amorphous HfO₂ with 6.7 OH/nm², reaction [C6H6N]* + GaCl3 → Cl* + [C6H6N]GaCl2 at a full inhibitor layer of aniline (bound by aniline + OH* → C6H6N* + H2O; 4.2 per nm²), 1.19 nm² slab cell, gas phase at 10 Pa by transition-state theory on optB88-vdW//r2SCAN+rVV10 (remark: not checked against measurements; from a constrained structure, not a true saddle; in the adsorbed product the ligand only bridges to the surface; one patch of a glass that a learned potential made; the top may be a constrained point on the way into the layer; with estimated vibrations) → log10 of the net rate per site in s⁻¹, ignoring competing reactions (150 °C) 0.2, log10 of the net rate per site in s⁻¹, ignoring competing reactions (250 °C) -0.1, log10 of the net rate per site in s⁻¹, ignoring competing reactions (350 °C) -0.2